Simulation summary

Au3TlO6 (C2/m), Mn_Au defect (site 2 of 2), sublattice concentration 1/9 by rVV10 → total spin magnetic moment of the cell 4 Bohr magnetons, maximum local spin moment 3.133 Bohr magnetons